Computed values

Compound & Case & Functional & Remark & Thermochemical threshold at 0 K [eV] \\
\hline
dissociative electron attachment to gas-phase AsOBr$_2$ yielding AsOBr⁻ + Br & - & B2GP-PLYP-D3(BJ)//ωB97X-D3(BJ) & not checked against measurements & -1.13 \\
gas-phase dissociative ionization e⁻ + GeEtCl3 → GeCl3⁺ + C2H5 + 2 e⁻ & - & B2GP-PLYP-D3(BJ)//ωB97X-D3(BJ) & not checked against measurements & 11.72 \\
gas-phase dissociative electron attachment e⁻ + Ir(OMe)3 → Ir(OMe)2 + OCH3⁻ & - & CCSD(T)//ωB97X-D3(BJ) & not checked against measurements; a ground state's spin is unsure & 1.26 \\
dissociative electron attachment to gas-phase IrF$_3$Cl yielding IrF$_3$⁻ + Cl & - & CCSD(T)//ωB97X-D3(BJ) & not checked against measurements; a ground state's spin is unsure & -0.18 \\
gas-phase dissociative ionization e⁻ + CuCl(CNMe) → CuCl + CNMe⁺ + 2 e⁻ & CNMe: methyl isocyanide & PBE0-D3(BJ)//ωB97X-D3(BJ) & not checked against measurements & 13.50 \\
gas-phase ion-pair formation e⁻ + Al(O)Me → AlMe⁺ + O⁻ + e⁻ & - & B2GP-PLYP-D3(BJ)//ωB97X-D3(BJ) & not checked against measurements & 11.58 \\
formation of C3H5⁻ (allyl anion) and neutral Rh by DEA to gaseous Rh(allyl) & - & ωB97M-V//ωB97X-D3(BJ) & not checked against measurements; a ground state's spin is unsure; an atom's spin-orbit lowering may be too small & 2.56 \\
gas-phase electron-impact dissociative ionization SbH$_2$(NH$_2$) + e⁻ → H⁺ + SbH(NH$_2$) + 2e⁻ & - & PBE0-D3(BJ)//ωB97X-D3(BJ) & not checked against measurements & 16.23 \\
gas-phase dissociative electron attachment e⁻ + AlH(OiPr) → AlH + OiPr⁻ & - & r²SCAN-D4//ωB97X-D3(BJ) & not checked against measurements & 1.97 \\
gas-phase dissociative ionization e⁻ + Mo(cod)(CO)3 → Mo(cod)(CO)2 + CO⁺ + 2 e⁻ & cod: 1,5-cyclooctadiene & ωB97M-V//ωB97X-D3(BJ) & not checked against measurements & 16.03 \\
gas-phase dissociative ionization e⁻ + W(O)Me2 → W(O)Me⁺ + CH3 + 2 e⁻ & - & ωB97M-V//ωB97X-D3(BJ) & not checked against measurements; a ground state's spin is unsure & 10.89 \\
dissociative electron capture by gaseous HO$_2$ to give O$_2$ + H⁻ & parent molecule: hydroperoxyl radical & B2GP-PLYP-D3(BJ)//ωB97X-D3(BJ) & not checked against measurements & 1.35 \\